DFT results

Crystal; Space group; Functional; Computed band-gap energy [eV]
MgCeK₂Se₄; P2/m, #10; hybrid DFT (HSE06); 1.9